{"compound": "Sr₃YPd₈", "space_group": "R3m", "method": "r2SCAN meta-GGA", "Drude plasma frequency [eV]": 3.07, "rms band velocity at the Fermi level [×10⁵ m/s]": 3.55, "ρ_0 × λ [×10⁻¹⁶ Ω m²]": 21.2, "lowest Drude plasma frequency [eV]": 2.88, "largest principal plasma frequency [eV]": 3.15, "best-axis ρλ [×10⁻¹⁶ Ω m²]": 20.4}
{"compound": "Ni₆Pt", "space_group": "C2/m", "method": "r2SCAN meta-GGA", "Drude plasma frequency [eV]": 5.93, "rms band velocity at the Fermi level [×10⁵ m/s]": 3.49, "ρ_0 × λ [×10⁻¹⁶ Ω m²]": 6.58, "lowest Drude plasma frequency [eV]": 5.55, "largest principal plasma frequency [eV]": 6.53, "best-axis ρλ [×10⁻¹⁶ Ω m²]": 5.16}
{"compound": "ScMgPdGa", "space_group": "F-43m", "method": "r2SCAN meta-GGA", "Drude plasma frequency [eV]": 5.82, "rms band velocity at the Fermi level [×10⁵ m/s]": 6.64, "ρ_0 × λ [×10⁻¹⁶ Ω m²]": 10.4}
{"compound": "MgHf₂C", "space_group": "R-3m", "method": "r2SCAN meta-GGA", "Drude plasma frequency [eV]": 3.59, "rms band velocity at the Fermi level [×10⁵ m/s]": 4.15, "ρ_0 × λ [×10⁻¹⁶ Ω m²]": 18.0, "lowest Drude plasma frequency [eV]": 2.63, "largest principal plasma frequency [eV]": 3.98, "best-axis ρλ [×10⁻¹⁶ Ω m²]": 14.9}
{"compound": "CsHgTe2", "space_group": "Cccm", "method": "r2SCAN+rVV10", "Drude plasma frequency [eV]": 1.97, "rms band velocity at the Fermi level [×10⁵ m/s]": 4.67, "ρ_0 × λ [×10⁻¹⁶ Ω m²]": 60.8, "lowest Drude plasma frequency [eV]": 1.31, "largest principal plasma frequency [eV]": 2.55, "best-axis ρλ [×10⁻¹⁶ Ω m²]": 40.7}
{"compound": "Pd₉Cu₂Au", "space_group": "P4/mmm", "method": "r2SCAN meta-GGA", "Drude plasma frequency [eV]": 5.82, "rms band velocity at the Fermi level [×10⁵ m/s]": 4.16, "ρ_0 × λ [×10⁻¹⁶ Ω m²]": 7.74, "lowest Drude plasma frequency [eV]": 5.59, "largest principal plasma frequency [eV]": 5.94, "best-axis ρλ [×10⁻¹⁶ Ω m²]": 7.32}
{"compound": "Ni₃Pd₄Cu", "space_group": "C2/m", "method": "r2SCAN meta-GGA", "Drude plasma frequency [eV]": 5.41, "rms band velocity at the Fermi level [×10⁵ m/s]": 4.19, "ρ_0 × λ [×10⁻¹⁶ Ω m²]": 10.4, "lowest Drude plasma frequency [eV]": 5.27, "largest principal plasma frequency [eV]": 5.60, "best-axis ρλ [×10⁻¹⁶ Ω m²]": 9.12}
{"compound": "La2IrGe3", "space_group": "Fmmm", "method": "r2SCAN meta-GGA", "Drude plasma frequency [eV]": 1.79, "rms band velocity at the Fermi level [×10⁵ m/s]": 2.96, "ρ_0 × λ [×10⁻¹⁶ Ω m²]": 51.8, "lowest Drude plasma frequency [eV]": 1.74, "largest principal plasma frequency [eV]": 1.88, "best-axis ρλ [×10⁻¹⁶ Ω m²]": 48.4}
{"compound": "HfAl₄C₄", "space_group": "P-3m1", "method": "r2SCAN meta-GGA", "Drude plasma frequency [eV]": 1.79, "rms band velocity at the Fermi level [×10⁵ m/s]": 3.35, "ρ_0 × λ [×10⁻¹⁶ Ω m²]": 65.0, "lowest Drude plasma frequency [eV]": 0.36, "largest principal plasma frequency [eV]": 2.18, "best-axis ρλ [×10⁻¹⁶ Ω m²]": 45.0}
{"compound": "Zr₂FePdCu₂In₂", "space_group": "P-4m2", "method": "r2SCAN meta-GGA", "Drude plasma frequency [eV]": 3.19, "rms band velocity at the Fermi level [×10⁵ m/s]": 3.69, "ρ_0 × λ [×10⁻¹⁶ Ω m²]": 18.6, "lowest Drude plasma frequency [eV]": 3.16, "largest principal plasma frequency [eV]": 3.21, "best-axis ρλ [×10⁻¹⁶ Ω m²]": 18.5}
{"compound": "Sc₄RuCu₂In", "space_group": "R-3m", "method": "r2SCAN meta-GGA", "Drude plasma frequency [eV]": 3.98, "rms band velocity at the Fermi level [×10⁵ m/s]": 4.43, "ρ_0 × λ [×10⁻¹⁶ Ω m²]": 14.4, "lowest Drude plasma frequency [eV]": 3.41, "largest principal plasma frequency [eV]": 4.24, "best-axis ρλ [×10⁻¹⁶ Ω m²]": 12.7}
{"compound": "NiBi", "space_group": "Cmcm", "method": "r2SCAN meta-GGA", "Drude plasma frequency [eV]": 5.68, "rms band velocity at the Fermi level [×10⁵ m/s]": 6.08, "ρ_0 × λ [×10⁻¹⁶ Ω m²]": 9.90, "lowest Drude plasma frequency [eV]": 5.28, "largest principal plasma frequency [eV]": 6.29, "best-axis ρλ [×10⁻¹⁶ Ω m²]": 8.45}
{"compound": "Cr₅S₄", "space_group": "I4/m", "method": "r2SCAN meta-GGA", "Drude plasma frequency [eV]": 1.78, "rms band velocity at the Fermi level [×10⁵ m/s]": 1.80, "ρ_0 × λ [×10⁻¹⁶ Ω m²]": 34.1, "lowest Drude plasma frequency [eV]": 1.28, "largest principal plasma frequency [eV]": 2.49, "best-axis ρλ [×10⁻¹⁶ Ω m²]": 23.0}
{"compound": "LaRh₂Ir", "space_group": "R-3m", "method": "r2SCAN meta-GGA", "Drude plasma frequency [eV]": 3.15, "rms band velocity at the Fermi level [×10⁵ m/s]": 2.85, "ρ_0 × λ [×10⁻¹⁶ Ω m²]": 15.2, "lowest Drude plasma frequency [eV]": 2.97, "largest principal plasma frequency [eV]": 3.24, "best-axis ρλ [×10⁻¹⁶ Ω m²]": 14.5}
{"compound": "Mg₆Ag₂Ga", "space_group": "Immm", "method": "r2SCAN meta-GGA", "Drude plasma frequency [eV]": 5.03, "rms band velocity at the Fermi level [×10⁵ m/s]": 7.83, "ρ_0 × λ [×10⁻¹⁶ Ω m²]": 16.2, "lowest Drude plasma frequency [eV]": 4.59, "largest principal plasma frequency [eV]": 5.49, "best-axis ρλ [×10⁻¹⁶ Ω m²]": 13.4}
{"compound": "Hf₃Fe₈In", "space_group": "R3m", "method": "r2SCAN meta-GGA", "Drude plasma frequency [eV]": 2.77, "rms band velocity at the Fermi level [×10⁵ m/s]": 2.58, "ρ_0 × λ [×10⁻¹⁶ Ω m²]": 20.2, "lowest Drude plasma frequency [eV]": 2.76, "largest principal plasma frequency [eV]": 2.77, "best-axis ρλ [×10⁻¹⁶ Ω m²]": 19.7}
{"compound": "NbPdZn₂", "space_group": "P4/mmm", "method": "r2SCAN meta-GGA", "Drude plasma frequency [eV]": 5.25, "rms band velocity at the Fermi level [×10⁵ m/s]": 6.35, "ρ_0 × λ [×10⁻¹⁶ Ω m²]": 12.0, "lowest Drude plasma frequency [eV]": 4.86, "largest principal plasma frequency [eV]": 5.43, "best-axis ρλ [×10⁻¹⁶ Ω m²]": 11.1}
{"compound": "La₃Rh₄Sn₄", "space_group": "I-43m", "method": "r2SCAN meta-GGA", "Drude plasma frequency [eV]": 1.54, "rms band velocity at the Fermi level [×10⁵ m/s]": 2.15, "ρ_0 × λ [×10⁻¹⁶ Ω m²]": 51.8, "spin polarization P of the electric current [%]": 28}
{"compound": "Ba₆RhPtAu₂", "space_group": "R3", "method": "r2SCAN meta-GGA", "Drude plasma frequency [eV]": 1.94, "rms band velocity at the Fermi level [×10⁵ m/s]": 2.82, "ρ_0 × λ [×10⁻¹⁶ Ω m²]": 40.7, "lowest Drude plasma frequency [eV]": 1.88, "largest principal plasma frequency [eV]": 2.07, "best-axis ρλ [×10⁻¹⁶ Ω m²]": 38.8}
{"compound": "PbFe(BO₃)₂", "space_group": "R-3", "method": "r2SCAN+U", "Drude plasma frequency [eV]": 0.48, "rms band velocity at the Fermi level [×10⁵ m/s]": 1.31, "ρ_0 × λ [×10⁻¹⁶ Ω m²]": 300, "lowest Drude plasma frequency [eV]": 0.32, "largest principal plasma frequency [eV]": 0.54, "best-axis ρλ [×10⁻¹⁶ Ω m²]": 244}
{"compound": "CaAu₄Ge₂", "space_group": "C2/m", "method": "r2SCAN meta-GGA", "Drude plasma frequency [eV]": 4.14, "rms band velocity at the Fermi level [×10⁵ m/s]": 8.68, "ρ_0 × λ [×10⁻¹⁶ Ω m²]": 26.1, "lowest Drude plasma frequency [eV]": 3.06, "largest principal plasma frequency [eV]": 4.98, "best-axis ρλ [×10⁻¹⁶ Ω m²]": 19.5}
{"compound": "Sr₂BiIrO₆", "space_group": "P2₁/c", "method": "r2SCAN meta-GGA", "Drude plasma frequency [eV]": 1.22, "rms band velocity at the Fermi level [×10⁵ m/s]": 1.83, "ρ_0 × λ [×10⁻¹⁶ Ω m²]": 61.9, "lowest Drude plasma frequency [eV]": 1.14, "largest principal plasma frequency [eV]": 1.27, "best-axis ρλ [×10⁻¹⁶ Ω m²]": 57.6}
{"compound": "YMg₂Ag₂", "space_group": "P-3m1", "method": "r2SCAN meta-GGA", "Drude plasma frequency [eV]": 4.84, "rms band velocity at the Fermi level [×10⁵ m/s]": 6.26, "ρ_0 × λ [×10⁻¹⁶ Ω m²]": 14.5, "lowest Drude plasma frequency [eV]": 4.22, "largest principal plasma frequency [eV]": 5.89, "best-axis ρλ [×10⁻¹⁶ Ω m²]": 10.2}
{"compound": "SrSbS₃", "space_group": "Pnma", "method": "r2SCAN meta-GGA", "Drude plasma frequency [eV]": 2.15, "rms band velocity at the Fermi level [×10⁵ m/s]": 4.05, "ρ_0 × λ [×10⁻¹⁶ Ω m²]": 45.8, "lowest Drude plasma frequency [eV]": 1.40, "largest principal plasma frequency [eV]": 2.61, "best-axis ρλ [×10⁻¹⁶ Ω m²]": 31.8}